Calculated properties

Ti2TaS6 (#162)
functional: linear response in r2SCAN
electron-phonon coupling constant λ: 0.48

MgHfSb2O8 (#65)
functional: r²SCAN
volume per atom: 12 Å3/atom

Cu2ZnPtO4 (#65), temperature: 300
functional: Boltzmann equation in the hybrid HSE06
average phonon linewidth-to-frequency ratio at 300 K from the Boltzmann transport equation with HSE06: 2.68 %
proportion of lattice thermal conductivity due to interband phonon tunnelling at 300 K (Boltzmann transport, HSE06): 1.42 %

GdScN2 (R-3m)
functional: r²SCAN
formation energy per atom: -1.9 eV per atom